Computed values

PBEsol on HSE06 geometries run on corundum (Al2O3), oxygen vacancy adjacent to aluminum-site yttrium, charge +1, spin 1/2, about C1 symmetry, nucleus: Al with 5 O at 1.82 to 1.95 Å, with the most spin finished: quadrupole coupling eQVzz/h of ²⁷Al = 3.53 MHz, net spin on the atom (in its Voronoi cell) = 0.232 electrons
r2SCAN on HSE06 geometries run on wurtzite AlN [P63mc], Ga on Al's site next to Ge on Al's site, charge 0, spin 1/2, about Cs symmetry, nucleus: Al with 4 N at 1.89 to 1.91 Å, 2.93 Å from the atom with the most spin, mean of 2 alike (remark: this charge is never the stable one) finished: quadrupole coupling eQVzz/h of ²⁷Al = -1.71 MHz, net spin on the atom (in its Voronoi cell) = 0.026 electrons